First-principles data

Compound & Symmetry & Functional & Result \\
\hline
Na2Pb3CeSe6 & C2/m, monoclinic & r2SCAN+rVV10 & principal EFG component V$_{zz}$ at the Na site -0.152 ×10²¹ V/m²; quadrupole asymmetry parameter for sodium 0.69; abs(C$_Q$) for Na 0.383 MHz; highest zero-field quadrupole resonance frequency of the Na nuclei 0.206 MHz \\
rhombohedral Sc$_8$SbAs$_3$Te$_4$ & R$\bar{3}$m & r2SCAN & Sc 3d projected DOS at the Fermi level (states/eV per Sc atom) 0.82; Sb 5s projected DOS at the Fermi level (states/eV per Sb atom) 0.003; Sb 5p projected DOS at the Fermi level (states/eV per Sb atom) 0.073; As 4s projected DOS at the Fermi level (states/eV per As atom) 0.005; As 4p projected DOS at the Fermi level (states/eV per As atom) 0.046; Te 5s projected DOS at the Fermi level (states/eV per Te atom) 0.004 \\
Fe6IrPt5 & Immm & r2SCAN & heat of formation -0.30 eV atom⁻¹ \\
tetragonal Bi$_2$PtOsZr$_2$ & I$\bar{4}$2d & r2SCAN & principal EFG component V$_{zz}$ at the Zr site -2.80 ×10²¹ V/m²; quadrupole asymmetry parameter for zirconium 0.97; abs(C$_Q$) for Zr 11.9 MHz; highest zero-field quadrupole resonance frequency of the Zr nuclei 3.17 MHz; principal EFG component V$_{zz}$ at the Bi site -15.7 ×10²¹ V/m²; quadrupole asymmetry parameter for bismuth 0.83 \\
Zr6RuAl2 & P-62m & r2SCAN & free-carrier plasma energy without interband screening 3.51 eV; minimum Drude plasma frequency over polarization directions 2.24 eV; position of the lowest plasmon resonance 15.62 eV; total solar absorptance of an opaque surface 42 %; VLT (10 nm film) 22 %; width of the photon-energy range with hyperbolic dispersion 0.00 eV \\
triclinic UHgTl$_2$Cl$_6$ & P1 & r2SCAN+U & mean atomic volume 37.7 Å³/atom \\
Pb5InBr11 & C2/m & r2SCAN+rVV10 & principal EFG component V$_{zz}$ at the In site -0.96 ×10²¹ V/m²; quadrupole asymmetry parameter for indium 0.92; abs(C$_Q$) for In 17.9 MHz; highest zero-field quadrupole resonance frequency of the In nuclei 2.76 MHz \\
triclinic MnFe$_3$V$_2$P$_6$O$_{24}$ & P1 & r2SCAN+U & Mn magnetic moment -3.28 μB \\
KTi(SO4)2·H2O & P21/m & r2SCAN+U & heat of formation -1.92 eV atom⁻¹ \\
orthorhombic SnAl$_4$S$_7$ & Pmn2$_1$ & r2SCAN & C$_{11}$ 53.8 GPa; C$_{12}$ 15.0 GPa; C$_{13}$ 7.4 GPa; C$_{22}$ 47.9 GPa; C$_{23}$ 4.5 GPa; C$_{33}$ 71.6 GPa \\
rhombohedral W$_3$VCs$_2$O$_{12}$ & R$\bar{3}$m & r2SCAN+U & E$_{VBM}$ − E$_{VBM}$(opposite spin) 1.77 eV; energy separation between the spin-up and spin-down conduction band minima 0.32 eV \\
K3CdO & Cm & r2SCAN+rVV10 & computed VBM–CBM gap 0.00 eV \\
monoclinic AgAlS$_2$O$_8$ & C2/m & r2SCAN & C$_{11}$ 121 GPa; C$_{12}$ 62.1 GPa; C$_{13}$ 29.8 GPa; C$_{22}$ 218 GPa; C$_{23}$ 40.4 GPa; C$_{33}$ 71.0 GPa \\
tetragonal V$_2$ZrHfAs$_2$ & I4mm & r2SCAN & As 4s orbital occupancy per atom 1.5; occupied As 4s band centre relative to E$_F$ -12.60 eV; As 4p orbital occupancy per atom 3.8; occupied As 4p band centre relative to E$_F$ -4.78 eV \\
Sc4NiRh2Zn & R-3m & r2SCAN & absorption cross section per unit volume of a small sphere in water from 400 to 700 nm 21 μm²/μm³; absorption cross section per unit volume of a small sphere in water from 700 to 1350 nm 7.5 μm²/μm³ \\
tetragonal CoMnEuGe$_2$ & I$\bar{4}$m2 & r2SCAN & NN Co–Ge separation 2.45 angstrom; NN Mn–Ge separation 2.45 angstrom; NN Eu–Ge separation 3.21 angstrom \\